Simulation summary

* MoP$_{2}$S$_{2}$ (space group #156), temperature: 300: Boltzmann equation in r²SCAN+rVV10 average κ$_{L}$ at 300 K (BTE, r2SCAN) 58.19 W m-1 K-1, κ$_{lat}$ along the lowest-conductivity axis (T = 300 K, r2SCAN+rVV10) 0.72 W m-1 K-1, ratio of maximum to minimum directional lattice thermal conductivity at 300 K from the Boltzmann transport equation with the r2SCAN functional 120.18, r2SCAN+vdW average phonon linewidth-to-frequency ratio at 300 K 0.3 %, off-diagonal fraction κ$_{OD}$/κ$_{L}$ at 300 K (BTE, r2SCAN) 0.00 %
* TlInSe2 (space group R-3m), temperature: 300: Boltzmann equation in r²SCAN+rVV10 average κ$_{L}$ at 300 K (BTE, r2SCAN) 1.05 W m-1 K-1, r2SCAN BTE phonon thermal conductivity κ$_{ph}$ in the direction of poorest heat conduction at 300 K 0.82 W m-1 K-1, ratio of maximum to minimum directional lattice thermal conductivity at 300 K from the Boltzmann transport equation with the r2SCAN functional 1.42, mean ratio of phonon line width to phonon frequency at 300 K (DFT-BTE, r2SCAN) 5.99 %, off-diagonal fraction κ$_{OD}$/κ$_{L}$ at 300 K (BTE, r2SCAN) 15.29 %
* marcasite-type RuTe$_{2}$ (space group #58), temperature: 300: Boltzmann equation in r²SCAN average κ$_{L}$ at 300 K (BTE, r2SCAN) 23.37 W m-1 K-1, r2SCAN BTE phonon thermal conductivity κ$_{ph}$ in the direction of poorest heat conduction at 300 K 21.11 W m-1 K-1, ratio of maximum to minimum directional lattice thermal conductivity at 300 K from the Boltzmann transport equation with the r2SCAN functional 1.25, mean ratio of phonon line width to phonon frequency at 300 K (DFT-BTE, r2SCAN) 0.20 %, off-diagonal fraction κ$_{OD}$/κ$_{L}$ at 300 K (BTE, r2SCAN) 0.17 %
* Mg$_{6}$BaSi$_{2}$As$_{2}$ (space group #166), temperature: 300: Boltzmann equation in r²SCAN average κ$_{L}$ at 300 K (BTE, r2SCAN) 4.66 W m-1 K-1, lattice thermal conductivity along the least conductive direction at 300 K (r2SCAN) 3.04 W m-1 K-1, κ$_{L}$,max/κ$_{L}$,min (r2SCAN, 300 K) 1.8, mean relative phonon linewidth at 300 K (r2SCAN) 1.1 %, off-diagonal fraction κ$_{OD}$/κ$_{L}$ at 300 K (BTE, r2SCAN) 3.22 %
* In$_{5}$RbTe$_{8}$ (space group #119), temperature: 300: Boltzmann equation in r²SCAN+rVV10 average κ$_{L}$ at 300 K (BTE, r2SCAN) 0.30 W m-1 K-1, r2SCAN BTE phonon thermal conductivity κ$_{ph}$ in the direction of poorest heat conduction at 300 K 0.27 W m-1 K-1, ratio of maximum to minimum directional lattice thermal conductivity at 300 K from the Boltzmann transport equation with the r2SCAN functional 1.35, mean ratio of phonon line width to phonon frequency at 300 K (DFT-BTE, r2SCAN) 7.89 %, off-diagonal fraction κ$_{OD}$/κ$_{L}$ at 300 K (BTE, r2SCAN) 35.87 %
* Si$_{8}$BC$_{8}$P (space group #156), temperature: 300, grain: 20: Boltzmann equation in r²SCAN+rVV10 average κ$_{L}$ at 300 K (BTE, r2SCAN) 376.95 W m-1 K-1, r2SCAN BTE phonon thermal conductivity κ$_{ph}$ in the direction of poorest heat conduction at 300 K 334.08 W m-1 K-1, ratio of maximum to minimum directional lattice thermal conductivity at 300 K from the Boltzmann transport equation with the r2SCAN functional 1.19, mean ratio of phonon line width to phonon frequency at 300 K (DFT-BTE, r2SCAN) 0.14 %, orientationally averaged lattice contribution to the thermal conductivity for a crystallite size of 20 nm at 300 K (vdW-corrected r2SCAN) 30.92 W m-1 K-1
* Mg3CdS4 (space group R-3m), temperature: 300: Boltzmann equation in r²SCAN+rVV10 average κ$_{L}$ at 300 K (BTE, r2SCAN) 3.88 W m-1 K-1, κ$_{lat}$ along the lowest-conductivity axis (T = 300 K, r2SCAN+rVV10) 2.93 W m-1 K-1, lattice thermal conductivity anisotropy κ$_{max}$/κ$_{min}$ at 300 K (dispersion-corrected r2SCAN) 1.5, r2SCAN+vdW average phonon linewidth-to-frequency ratio at 300 K 2.6 %, off-diagonal fraction κ$_{OD}$/κ$_{L}$ at 300 K (BTE, r2SCAN) 12.71 %
* InTlSeS (space group #160), temperature: 300: Boltzmann equation in r²SCAN+rVV10 average κ$_{L}$ at 300 K (BTE, r2SCAN) 1.06 W m-1 K-1, r2SCAN BTE phonon thermal conductivity κ$_{ph}$ in the direction of poorest heat conduction at 300 K 0.85 W m-1 K-1, ratio of maximum to minimum directional lattice thermal conductivity at 300 K from the Boltzmann transport equation with the r2SCAN functional 1.37, mean ratio of phonon line width to phonon frequency at 300 K (DFT-BTE, r2SCAN) 5.61 %, off-diagonal fraction κ$_{OD}$/κ$_{L}$ at 300 K (BTE, r2SCAN) 11.99 %
* zinc-blende ZnO, temperature: 300: Boltzmann equation in r²SCAN average κ$_{L}$ at 300 K (BTE, r2SCAN) 52.95 W m-1 K-1, lattice thermal conductivity along the least conductive direction at 300 K (r2SCAN) 52.9 W m-1 K-1, ratio of maximum to minimum directional lattice thermal conductivity at 300 K from the Boltzmann transport equation with the r2SCAN functional 1.00, mean ratio of phonon line width to phonon frequency at 300 K (DFT-BTE, r2SCAN) 0.72 %, off-diagonal fraction κ$_{OD}$/κ$_{L}$ at 300 K (BTE, r2SCAN) 0.50 % [measured: ZnO (wurtzite, P63mc): thermal conductivity = 0.54 W/(cm K), or 54 W/(m K) (approximate value)]
* ordered Rb$_{0.5}$Na$_{0.5}$SnSb (space group #156), temperature: 300: Boltzmann equation in r²SCAN+rVV10 average κ$_{L}$ at 300 K (BTE, r2SCAN) 1.22 W m-1 K-1, r2SCAN BTE phonon thermal conductivity κ$_{ph}$ in the direction of poorest heat conduction at 300 K 0.75 W m-1 K-1, ratio of maximum to minimum directional lattice thermal conductivity at 300 K from the Boltzmann transport equation with the r2SCAN functional 1.95, mean ratio of phonon line width to phonon frequency at 300 K (DFT-BTE, r2SCAN) 3.65 %, off-diagonal fraction κ$_{OD}$/κ$_{L}$ at 300 K (BTE, r2SCAN) 6.48 %
* Sn$_{3}$Zn$_{2}$Te$_{5}$ (space group #160), temperature: 300: Boltzmann equation in r²SCAN+rVV10 average κ$_{L}$ at 300 K (BTE, r2SCAN) 1.74 W m-1 K-1, r2SCAN BTE phonon thermal conductivity κ$_{ph}$ in the direction of poorest heat conduction at 300 K 0.90 W m-1 K-1, ratio of maximum to minimum directional lattice thermal conductivity at 300 K from the Boltzmann transport equation with the r2SCAN functional 2.39, mean ratio of phonon line width to phonon frequency at 300 K (DFT-BTE, r2SCAN) 1.74 %, off-diagonal fraction κ$_{OD}$/κ$_{L}$ at 300 K (BTE, r2SCAN) 8.58 %
* AlCoO$_{3}$ (space group #161), temperature: 300: Boltzmann equation in r²SCAN average κ$_{L}$ at 300 K (BTE, r2SCAN) 60.35 W m-1 K-1, r2SCAN BTE phonon thermal conductivity κ$_{ph}$ in the direction of poorest heat conduction at 300 K 56.30 W m-1 K-1, ratio of maximum to minimum directional lattice thermal conductivity at 300 K from the Boltzmann transport equation with the r2SCAN functional 1.22, mean ratio of phonon line width to phonon frequency at 300 K (DFT-BTE, r2SCAN) 0.39 %, off-diagonal fraction κ$_{OD}$/κ$_{L}$ at 300 K (BTE, r2SCAN) 0.37 %
* Li3HTe (space group Pm-3m), temperature: 300: Boltzmann equation in r²SCAN average κ$_{L}$ at 300 K (BTE, r2SCAN) 2.16 W m-1 K-1, r2SCAN BTE phonon thermal conductivity κ$_{ph}$ in the direction of poorest heat conduction at 300 K 2.16 W m-1 K-1, ratio of maximum to minimum directional lattice thermal conductivity at 300 K from the Boltzmann transport equation with the r2SCAN functional 1.00, mean ratio of phonon line width to phonon frequency at 300 K (DFT-BTE, r2SCAN) 7.50 %, off-diagonal fraction κ$_{OD}$/κ$_{L}$ at 300 K (BTE, r2SCAN) 14.00 %
* ZnB2O4 (space group I-4), temperature: 300: Boltzmann equation in r²SCAN average κ$_{L}$ at 300 K (BTE, r2SCAN) 28.51 W m-1 K-1, r2SCAN BTE phonon thermal conductivity κ$_{ph}$ in the direction of poorest heat conduction at 300 K 28.22 W m-1 K-1, ratio of maximum to minimum directional lattice thermal conductivity at 300 K from the Boltzmann transport equation with the r2SCAN functional 1.03, mean ratio of phonon line width to phonon frequency at 300 K (DFT-BTE, r2SCAN) 0.98 %, off-diagonal fraction κ$_{OD}$/κ$_{L}$ at 300 K (BTE, r2SCAN) 0.77 %
* W$_{2}$TaTlSe$_{6}$ (space group #189), temperature: 300: Boltzmann equation in r²SCAN+rVV10 average κ$_{L}$ at 300 K (BTE, r2SCAN) 5.24 W m-1 K-1, r2SCAN BTE phonon thermal conductivity κ$_{ph}$ in the direction of poorest heat conduction at 300 K 0.69 W m-1 K-1, ratio of maximum to minimum directional lattice thermal conductivity at 300 K from the Boltzmann transport equation with the r2SCAN functional 10.85, mean ratio of phonon line width to phonon frequency at 300 K (DFT-BTE, r2SCAN) 0.60 %, off-diagonal fraction κ$_{OD}$/κ$_{L}$ at 300 K (BTE, r2SCAN) 1.00 %
* LaAlTeO6 (space group P312), temperature: 300: Boltzmann equation in r²SCAN average κ$_{L}$ at 300 K (BTE, r2SCAN) 8.29 W m-1 K-1, lattice thermal conductivity along the least conductive direction at 300 K (r2SCAN) 7.24 W m-1 K-1, κ$_{L}$,max/κ$_{L}$,min (r2SCAN, 300 K) 1.2, mean relative phonon linewidth at 300 K (r2SCAN) 1.1 %, off-diagonal fraction κ$_{OD}$/κ$_{L}$ at 300 K (BTE, r2SCAN) 2.22 %